DFT results

IrCo4 (I4/mmm)
functional: PW91
density of states within about 0.2 eV of the Fermi energy: 1.337 states/eV per atom
spin polarization P close to the Fermi level: -28.96 %
max. atomic spin moment ms: 1.693 Bohr magnetons